Calculated properties

tetragonal YRh2Sn [I4/mmm, no. 139], In at the Sn position (InSn), 1 in 8 / LDA (VWN) / density of states N(E) averaged over approximately E_F ± 0.4 eV: 0.455 states/eV per atom
monoclinic LuSi [P2_1/m, no. 11] / DFT (PBEsol) / density of states N(E) averaged over approximately E_F ± 0.4 eV: 0.465 states/eV per atom / G_VRH: 73.38 GPa / Young's modulus E in the Hill approximation: 178.1 GPa / polycrystalline Poisson's ratio ν (Hill average): 0.213 / v_L (polycrystal): 4.808 km/s / transverse sound velocity v_t of the polycrystalline aggregate: 2.902 km/s
hexagonal MoAl5 [P6_322, no. 182], Ti at the Al position (TiAl) (site 3 of 3), 1 in 30 / r²SCAN+SOC / density of states N(E) averaged over approximately E_F ± 0.4 eV: 0.229 states/eV per atom
HfSn3S7Te [P3m1], In substituting for Hf, 1 in 4 / rVV10 / density of states N(E) averaged over approximately E_F ± 0.4 eV: 0.275 states/eV per atom
WAl3 [C2/m], neutral Al vacancy (site 1 of 6), 32-atom cell / r2SCAN meta-GGA / density of states N(E) averaged over approximately E_F ± 0.4 eV: 0.327 states/eV per atom
tetragonal MoSn2 [I4/mcm, no. 140] / HSE12 / density of states N(E) averaged over approximately E_F ± 0.4 eV: 0.228 states/eV per atom
cubic NaPt3O4 [Pm-3n, no. 223], C at the O position (CO), 1 in 16 / MS-PBEl / density of states N(E) averaged over approximately E_F ± 0.4 eV: 0.172 states/eV per atom
Zr3W3Al2C4 [P-3m1], neutral Al-on-C antisite (site 1 of 2), 48-atom cell / r²SCAN+rVV10 / density of states N(E) averaged over approximately E_F ± 0.4 eV: 0.346 states/eV per atom
tetragonal TaPd [P4/nmm, no. 129], Mo at the Ta position (MoTa), 1 in 16 / HSE06 hybrid DFT / density of states N(E) averaged over approximately E_F ± 0.4 eV: 0.454 states/eV per atom
tetragonal Nb11CuO12 [I4/mmm, no. 139] / vdW-DF3-opt1 / density of states N(E) averaged over approximately E_F ± 0.4 eV: 0.426 states/eV per atom
tetragonal Mg4La3Sc [P4/mmm, no. 123] / DFT-LDA / density of states N(E) averaged over approximately E_F ± 0.4 eV: 1.104 states/eV per atom
trigonal Nb3V8Mo [P3m1, no. 156], Ta at the Nb position (Ta_Nb) (next to 4 Nb and 12 V), 1 in 9 / HSE12s / density of states N(E) averaged over approximately E_F ± 0.4 eV: 0.593 states/eV per atom
cubic Ti4Cu3O12 [Im-3, no. 204] / optB88-vdW / density of states N(E) averaged over approximately E_F ± 0.4 eV: 0.299 states/eV per atom
RuCuAl2 [Fm-3m] / SOGGA / density of states N(E) averaged over approximately E_F ± 0.4 eV: 0.417 states/eV per atom
rhombohedral Sc4Rh2CoZn [R-3m, no. 166] / HISS / density of states N(E) averaged over approximately E_F ± 0.4 eV: 0.384 states/eV per atom
tetragonal Co5NiS8 [I-4m2, no. 119], neutral Co vacancy defect (VCo) (6-fold site), 28-atom cell / DFT-LDA / density of states N(E) averaged over approximately E_F ± 0.4 eV: 0.625 states/eV per atom
monoclinic Ca3Cu7Ga2 [C2/m, no. 12] / r²SCAN+SOC / density of states N(E) averaged over approximately E_F ± 0.4 eV: 0.444 states/eV per atom
monoclinic Si5Ge3SnC [Cm, no. 8] / r2SCAN meta-GGA / density of states N(E) averaged over approximately E_F ± 0.4 eV: 0.061 states/eV per atom / Si5Ge3Sn2–Si5Ge3C2 mixing energy (Cm endmembers as reference): 93.71 meV per atom
monoclinic Ti6C2NO3 [C2/m, no. 12], neutral Ti vacancy defect (VTi) (site 2 of 2), 36-atom cell / HSEsol / density of states N(E) averaged over approximately E_F ± 0.4 eV: 0.278 states/eV per atom
tetragonal PtPd4Cu4 [I4/mmm, no. 139] / HSE12s / density of states N(E) averaged over approximately E_F ± 0.4 eV: 0.404 states/eV per atom
tetragonal YMn4Al8 [I4/mmm, no. 139], Fe at the Mn position (FeMn), 25% Fe / HSE06 hybrid DFT / density of states N(E) averaged over approximately E_F ± 0.4 eV: 0.337 states/eV per atom / spin polarisation near the Fermi level: -36.15 % / total magnetic moment per cell: 12.67 μ_B / highest spin moment of any atom: 3.843 μ_B
Pd5S2 [P-1], neutral S vacancy, 28-atom cell / HSE06 hybrid DFT / density of states N(E) averaged over approximately E_F ± 0.4 eV: 0.385 states/eV per atom
TiCr2 [Fd-3m] / vdW-DF-cx / density of states N(E) averaged over approximately E_F ± 0.4 eV: 0.663 states/eV per atom
rhombohedral MgLaSc2Pd4 [R-3m, no. 166] / r2SCAN meta-GGA / density of states N(E) averaged over approximately E_F ± 0.4 eV: 0.614 states/eV per atom
tetragonal SrLa4 [I4/mmm, no. 139] / HSEsol / density of states N(E) averaged over approximately E_F ± 0.4 eV: 1.198 states/eV per atom
Ca3Al4Sn2 [P31m] / DFT (PBEsol) / density of states N(E) averaged over approximately E_F ± 0.4 eV: 0.341 states/eV per atom
trigonal HfTa3Nb2N6 [P3m1, no. 156], neutral Hf-on-Ta antisite defect (HfTa) (site 3 of 3), 48-atom cell / r2SCAN meta-GGA / density of states N(E) averaged over approximately E_F ± 0.4 eV: 0.214 states/eV per atom
BaAu2SnSb [I-4m2], neutral Sb vacancy, 25-atom cell / DFT (PBEsol) / density of states N(E) averaged over approximately E_F ± 0.4 eV: 0.462 states/eV per atom
orthorhombic V13Cr3 [Amm2, no. 38], neutral H interstitial (H_i), 32-atom cell / HSE06 hybrid DFT / density of states N(E) averaged over approximately E_F ± 0.4 eV: 0.985 states/eV per atom
trigonal Y3IrNi2Al3 [P31m, no. 157], neutral native Al interstitial (Al_i), 27-atom cell / r2SCAN meta-GGA / density of states N(E) averaged over approximately E_F ± 0.4 eV: 0.580 states/eV per atom
orthorhombic TiMo5PtAl [Pmm2, no. 25] / HSE12 (remark: doubtful: the average over energy may be far from the value at the Fermi level itself, and can even change the other way) / density of states N(E) averaged over approximately E_F ± 0.4 eV: 0.628 states/eV per atom
Mn5Si3-type Y5Si3, Na at the Si position (NaSi), 8.33% Na / r²SCAN-L / density of states N(E) averaged over approximately E_F ± 0.4 eV: 0.706 states/eV per atom